{"formula": "HfZrO₄", "sg": "Pc", "case": "Sc–Y complex (Sc_Hf–Y_Hf), polar orthorhombic phase, Hf and Zr in alternate (001) planes, charge -1, spin 1/2, about C1 symmetry, nucleus: Sc with 7 O at 2.05 to 2.32 Å, part of the defect, 2.05 Å from the atom with the most spin", "xc": "r2SCAN on HSE06 geometries", "remark": "transition-metal guests' couplings missed their lab check; this charge is never the stable one", "isotropic component of the ⁴⁵Sc hyperfine interaction [MHz]": -20.2, "anisotropic hyperfine constant b of ⁴⁵Sc (A∥ = a + 2b) [MHz]": 0.49}
{"formula": "wurtzite AlN", "sg": "P63mc", "case": "Ca on Al's site next to Sc on Al's site, charge +1, spin 1, about Cs symmetry, nucleus: Sc with 4 N at 2.02 to 2.08 Å, part of the defect, 4.7 Å from the atom with the most spin", "xc": "hybrid DFT (HSE06)", "remark": "transition-metal guests' couplings missed their lab check", "isotropic component of the ⁴⁵Sc hyperfine interaction [MHz]": -0.14, "anisotropic hyperfine constant b of ⁴⁵Sc (A∥ = a + 2b) [MHz]": 0.11}
{"formula": "4H-SiC", "case": "Sc–F complex (Sc_Si–Fᵢ), 4H polytype, charge +1, spin 1/2, on the quasi-cubic site of Si, about Cs symmetry, nucleus: Sc with 1 F at 1.88 Å, 4 C at 2.06 to 2.20 Å and 3 Si at 2.60 Å, part of the defect, 2.17 Å from the atom with the most spin", "xc": "DD-PBE0 on HSE06 geometries", "remark": "transition-metal guests' couplings missed their lab check", "isotropic component of the ⁴⁵Sc hyperfine interaction [MHz]": 12.8, "anisotropic hyperfine constant b of ⁴⁵Sc (A∥ = a + 2b) [MHz]": 27.4}
{"formula": "baddeleyite (ZrO₂)", "case": "Ga–Sc complex (Ga_Zr–Sc_Zr), charge -1, spin 1/2, about C1 symmetry, nucleus: Sc with 7 O at 2.06 to 2.29 Å, part of the defect, 2.29 Å from the atom with the most spin", "xc": "r2SCAN on HSE06 geometries", "remark": "transition-metal guests' couplings missed their lab check; this charge is never the stable one", "isotropic component of the ⁴⁵Sc hyperfine interaction [MHz]": -13.0, "anisotropic hyperfine constant b of ⁴⁵Sc (A∥ = a + 2b) [MHz]": 0.31}